Computed values

Crystal  Space group  Case  Functional  Remark  Result
Zn(OH)(H2O)2-OGa(OH)2(H2O) + OH⁻ reaction in water (Zn-O cleavage, cluster model of In, Ga, Zn or Sn oxide, e.g. IGZO, ITO)  -  hydrolytic pathway, 1 M etchant, 3 added explicit waters  ωB97M-V/C-PCM//B3LYP-D4  this method missed its lab check; includes the metal's uptake of water; the metal may hold too few waters; forms with a further bridge, which can be much lower, were left out  G(reactant complex) − G(separated reactants) at 25 °C -46.4 kJ mol⁻¹; free energy barrier to Zn–O bond breaking measured from the isolated reactants at 25 °C -21.8 kJ mol⁻¹; G(product complex) − G(separated reactants) at 25 °C -35.8 kJ mol⁻¹
w-AlN(0001) capacitor with VO2-terminated SrVO3(001) electrodes under short-circuit boundary conditions  -  ferroelectric thickness 8 cation layers, mismatch strain applied to the cubic perovskite SrVO3, abrupt junctions, one domain  PBEsol on r2SCAN+rVV10 geometries  the same calculation in r2SCAN+rVV10 missed its lab check; an electrode reconstructed; sensitive to spin; includes any change in the interface's bonding  change in electron Schottky barrier height on polarization reversal (P away from minus toward the electrode) 1.51 eV
gaseous [TiCl4]2  -  -  PBE0-D3(BJ)  -  Ti-Cl bond length (central atom to ligand) 2.166 Å; q_IAO of the central Ti 1.17 e; q_Bader(Ti), central atom 2.07 e; distance between the two central atoms 4.888 Å
gas-phase abstraction from MoO2Cl2 by CH3 to form MoO2Cl and CH3Cl  -  -  transition-state theory with Eckart tunneling on CCSD(T)//ωB97X-D3(BJ)  not checked against measurements; its basis overbinds saddles with such heavy atoms, so the barrier is probably too low  log10 k_HPL at 100 °C (k in cm³/molecule/s) -22.9; log10 k_HPL at 200 °C (k in cm³/molecule/s) -20.8; log10 k_HPL at 300 °C (k in cm³/molecule/s) -19.4; log10 k_HPL at 400 °C (k in cm³/molecule/s) -18.5
surface step MoI* + H* → Mo* + HI* over Si-terminated Mo3Si(110)  -  -  RPBE//rev-vdW-DF2  probably too high; no saddle, and the path may rise further  energy of the highest point on the proposed path relative to the reactants adsorbed separately 1.87 eV
CCHCHCHC* fragmentation step giving CHCHC* + CHC* on an Ru(10-11) slab  -  -  harmonic transition-state theory on r2SCAN+rVV10//rev-vdW-DF2  the same calculation in rev-vdW-DF2 missed its lab check on barriers  200 °C forward rate constant, log10(k/s⁻¹) 2.0; 300 °C forward rate constant, log10(k/s⁻¹) 3.9; 400 °C forward rate constant, log10(k/s⁻¹) 5.3; log10 of the backward rate constant in site⁻¹ s⁻¹ at 300 °C and unit coverages 2.1
Tl2Sr  P63/mmc  after r2SCAN structural relaxation  GGA-PBEsol  -  Fermi velocity averaged over the Fermi surface 6.60 ×10⁵ m/s
HfSi2  Cmcm  antisite–interstitial pair (Hf_Si + Si_i), energetically most favorable configuration among those sampled  PBEsol + dilute-defect thermodynamics with r2SCAN vibrations  not checked against measurements  log10 ceq (per lattice site) at 400 °C, stoichiometric composition -41.9; base-10 logarithm of the equilibrium number of defects per lattice site at 400 °C in off-stoichiometric material with 0.2 at.% excess hafnium -33.0; base-10 logarithm of the equilibrium number of defects per lattice site at 400 °C in off-stoichiometric material with 0.2 at.% excess silicon -46.3
(110)-oriented bcc Mo/CsCl-type ScAl heterojunction  -  bottom-to-top order, 9:4 surface-cell match, maximum strain 0.4%, 19° twist between close-packed rows of successive crystals  LAK + Landauer transport  the same calculation in r2SCAN missed its lab check on sharp joins of pure metals; an idealized interface  RA 3.47 fΩ m²; average probability that an electron coming from the lower Mo is reflected 82.6 %; average reflection probability of electrons arriving from the overlying ScAl 49.2 %; conductance per area from the Landauer formula 0.1901 ×10¹⁵ S/m²
a Si dangling bond (backed by three Si) near the interface of HfO2 on Si(001)  -  0.7 Å into the Si from interface 2, the lower (001) face of Si against HfO2, total charge 0, reaction: Si• + NH3 → Si-NH2 + H  HSE  one path at one site in one model; the released atom ends up bonded, not free; not checked against measurements  energy of the reaction-path starting point relative to the neutral dangling bond and NH3 at infinite separation -0.49 eV; energy of the final state with respect to the neutral dangling bond plus free NH3 -0.57 eV
SiClI2 adsorbed on the Si-terminated (10-11) surface of hexagonal MoSi2  -  -  optB88-vdW//rev-vdW-DF2  the same calculation in rev-vdW-DF2 missed its lab check; the surface itself rearranges; some starts fell apart, so it may be short-lived  reaction energy of formation from gaseous HCl, SiH4, HI and H2 -3.45 eV
perovskite SrSnO3  -  (001) film at 0% biaxial strain, space group Pnma, pseudocubic axes a ≤ b  DFT-LDA  the same calculation in PBEsol on the r2SCAN+rVV10 structure missed its lab check  ion-clamped dielectric constant in the a direction 4.37; bb component of the electronic dielectric tensor 4.36; optical permittivity ε∞ along c 4.38
N vacancy close to the Si3N4/GaN interface for the two polar orientations of GaN  -  6.0 Å into the GaN from interface 2, the N face, (000-1), of GaN against Si3N4, total charge +1, reaction: the N vacancy + H2 → 2 H on its cations  HSE  one path at one site in one model; the H2 is bound to the site; not checked against measurements  reverse reaction barrier 1.86 eV
Nb  Im-3m  C interstitial (C_i), CH4/H2 atmosphere at 1 bar per gas, in the absence of compound formation  r²SCAN  this method missed its lab check on heats of solution; beyond the dilute limit, so only a formal value  base-10 logarithm of the solid solubility of carbon at 100 °C in atoms per matrix atom 7.6; base-10 logarithm of the solid solubility of carbon at 400 °C in atoms per matrix atom 6.7; base-10 logarithm of the solid solubility of carbon at 800 °C in atoms per matrix atom 6.6
layer-ordered Ce-doped m-ZrO2 (P21/c, 12.5% of cations, consecutive cation planes filled in turn normal to the polar phase's a direction)  -  Zr28Ce4O64 cell at its equilibrium lattice parameters  r²SCAN  not checked against measurements  energy relative to the polar orthorhombic Pca2_1 phase -32.0 meV per formula unit
β-Si3N4  P63/m  As on N's site, 6h N site, neutral, As relaxed off the site, averaged over directions  r2SCAN + T-matrix and Boltzmann transport  this method missed its lab check; may not be converged in the phonon mesh; rough, as it's largely extrapolated to long waves; this method makes the pure crystal's conductivity far too high  lattice thermal conductivity κL (300 K, 1e21 defects/cm³) 26.7 W/m-K